Calculated properties

compound  space group  method  volume per atom [Å³/atom]
rhombohedral GeSb₃  No. 166  r2SCAN+rVV10  28.4